Q: What does DFT (LDA) give for Li8Te3O [Pm-3m] (remark: doubtful: it includes the strain energy of another functional's geometry)?
A: The energy of mixing from Li2O and Li2Te in the Fm-3m structure is 168.6 meV/atom.